KIn4(PF6)4Br (space group I4); r2SCAN meta-GGA; calculated least direct gap 4.43 eV
CaZnOSe (space group R3m); rev-vdW-DF2; calculated least direct gap 1.93 eV